First-principles data

Crystal & System & Theory & Remark & Energy of molecular adsorption, with negative values meaning bound [eV] \\
\hline
Cu(111) (clean surface) & tetrakis(dimethylamido)hafnium adsorbed on a full inhibitor layer of octylphosphonic acid (bound by OctPO3H2 → PC8H18O3* + ½ H2; 5.4 per nm²), cell footprint 1.48 nm² & r2SCAN+rVV10 & not checked against measurements & -0.55 \\
W(110) (clean surface) & tetrakis(dimethylamido)hafnium adsorbed on a full inhibitor layer of tris(dimethylamino)(methyl)silane (bound by SiMe(NMe2)3 → SiC5H15N2* + C2H6N*; 1.3 per nm²), less one molecule per cell,, cell footprint 1.48 nm² & r2SCAN+rVV10 & not checked against measurements & -2.25 \\
bare TiN(100) & MoCl5 adsorbed on a full inhibitor layer of 1,3-diisopropylimidazol-2-ylidene (bound by IiPr → C9H15N2* + ½ H2; 1.7 per nm²), less one molecule per cell,, 1.78 nm² cell & rev-vdW-DF2//r2SCAN+rVV10 & not checked against measurements; its electronic state is in doubt & -5.81 \\
amorphous SiO2 with 4.1 OH per 100 Å² of surface & tricarbonyl(trimethylenemethane)ruthenium adsorbed on a full inhibitor layer of phenylphosphonic acid (bound by PhPO3H2 + OH* → PC6H6O3* + H2O; 3.4 per nm²), cell footprint 1.45 nm² & ωB97M-V//r2SCAN+rVV10 & not checked against measurements; one patch of a glass that a learned potential made; the slab has a lower form & -0.66 \\
a-HfO2 (6.7 OH/nm²) bearing O-Ru(EtCp)* formed by O-H* + Ru(EtCp)(dmpd) → O-Ru(EtCp)* + Hdmpd & H2 adsorbed, cell footprint 1.19 nm² & optB88-vdW//r2SCAN+rVV10 & not checked against measurements; one patch of a glass that a learned potential made; the reference surface relaxed to a lower form & -0.15 \\
Ru(0001) (clean surface) & tricarbonyl(trimethylenemethane)ruthenium adsorbed on a full inhibitor layer of imidazole (bound by imidazole → C3H3N2* + ½ H2; 4.4 per nm²), cell footprint 1.57 nm² & r2SCAN+rVV10 & not checked against measurements & -0.64 \\